Computed values

| Crystal | Space group | System | Theory | Remark | Work function Φ [eV] | expt. |
|---|---|---|---|---|---|---|
| B2 MnV | - | (110) face, 11.9 Å slab | PBE | doubtful | 4.4 | - |
| monoclinic NiP2 | C2/c | (001) surface, 14.5 Å film | PBE | - | 5.0 | - |
| Heusler MnCo₂Ti | - | (110) face, 4.1 Å slab | r2SCAN | doubtful | 4.3 | - |
| LuGa3 | - | (111) film, about 10 Å thick, with Tl for the outermost Ga | PBE | - | 4.0 | - |
| TaWMoP3 | P3m1 | (11-20) surface, 9.7 Å film | PBEsol | - | 4.5 | - |
| hexagonal NbCrC₂ | P6̄m2, hexagonal | (112̄0) face, 7.3 Å slab | PBE | doubtful | 3.8 | - |
| tetragonal BiPb | P4/mmm, tetragonal | (110) face, 12.5 Å slab | PBE | - | 3.8 | - |
| rock-salt LuS | Fm-3m | (001) surface, 15.9 Å film | PBE | - | 2.5 | - |
| MoRu3 | P63/mmc | (0001) surface, 6.4 Å film | PBE | - | 4.8 | - |
| tetragonal niobium tetratelluride (NbTe₄) | P4/mcc, tetragonal | (110) face, 9.4 Å slab | PBEsol | - | 4.1 | - |
| hcp palladium | - | (101̄0) face, 19.2 Å slab | PBE | - | 5.2 | Pd (Fm-3m): work function 5 eV (photoelectric) |
| nickel monoaluminide (NiAl) | - | (110) slab, thickness ~12 Å, Fe replacing the outermost Al atoms | PBE | - | 4.7 | - |
| L10 FeNi | - | (110) face, 10.5 Å slab | PBEsol | - | 4.7 | - |
| rhombohedral Bi | R-3m | (0001) surface, 7.8 Å film | PBEsol+SOC | - | 4.0 | Bi (rhombohedral, R-3m): work function 4.2 eV |
| Bi2Sb2S3Te3 | - | Pb substituting for Sb (6-fold site) in a sheet, 1 in 4 | WC | doubtful | 6.0 | - |
| Pt2Mo-type VNi2 | Immm | (001) surface, 3.7 Å film | LDA | - | 5.3 | - |